Calculated properties

With DD-PBE0, we obtain for Cd6S5Se in R3m a calculated band gap of 1.88 eV.